HISS gives indium bismuthide (InBi) [P4/nmm, No. 129] a calculated bandgap energy of 0.00 eV. r²SCAN predicts that Cd<sub>2</sub>HgSeTeS [C2, No. 5] has a calculated bandgap energy of 0.54 eV. GGA-PBEsol gives Sn5PbSi4Ge2 [P1] a calculated bandgap energy of 0.00 eV. rSCAN predicts that ordered PbSnSeTe<sub>0.5</sub>S<sub>0.5</sub> [Cm, No. 8] has a calculated bandgap energy of 0.44 eV. HSE predicts that HfIrAuIn [F-43m] (on the lattice of HfIrCuIn) has a calculated bandgap energy of 0.00 eV. DFT-LDA gives Ba2AlNbO6 [P4/mmm] a calculated bandgap energy of 0.37 eV. DD-PBE0 gives hawleyite (cadmium sulphide) (under biaxial strain of +0.5% in the (110) plane) a calculated bandgap energy of 2.06 eV. In the lab, unstrained CdS (cubic, F-43m) shows a band gap of 2.5 eV (298 K). SOGGA predicts that Li5PS [P4/mmm] has a calculated bandgap energy of 1.35 eV.